Calculated properties

Compound, Symmetry, Functional, Enthalpy of formation [eV per atom]
LaAcAl6, P-6m2, DFT (r2SCAN), -0.44
Sr7Ni5Ga2O20, C2, DFT (r2SCAN), -2.09
KIrGe, Cmcm, DFT (r2SCAN), -0.36
KZnP, P213, DFT (r2SCAN), -0.49